1. Ba2LaFe3O9 (P-3m1): SCAN net moment 0.79 μB per atom